Simulation summary

Crystal  Space group  Case  Theory  Result
YHf3N4  No. 194  single zirconium impurity atom  r2SCAN  solution enthalpy ΔH_sol of zirconium -1.78 eV; Zr solution enthalpy at saturation 0.03 eV; misfit volume of Zr 1.4 Å³
MgZr4O4N  No. 87  no spin  r2SCAN  mass per unit volume 6.72 g/cc; cohesive energy of the solid 6.49 eV per atom; N(EF) 0.345 per eV per atom
Li5TaO5  C2/m  C on O's site  the study of a defect (r2SCAN, along one configuration coordinate)  defect emission linewidth (FWHM) at T = 300 K 0.70 eV; HR factor of the defect 18.4
Mg2GeS4  No. 62  Co(Ge)  the study of a defect (r2SCAN, against HSE06's band edges)  defect formation energy at mid-gap under the most favorable growth conditions 1.52 eV; defect formation energy E_f (most stable site, EF at mid-gap, growth conditions favoring the defect) 1.52 eV